DFT results

* Wulff shape of polar orthorhombic (Pca21) Hf0.5Zr0.5O2, polar axis c, bare, built from the faces (001), (010), (011), (100), (101), (110), (111): r2SCAN+rVV10 (remark: not checked against measurements) area share of the (111) faces 84 %, area share of the (100) faces 7 %, area share of the (010) faces 4 %, area share of the (001) faces 2 %, area share of the (110) faces 0.0 %, area share of the (011) faces 2 %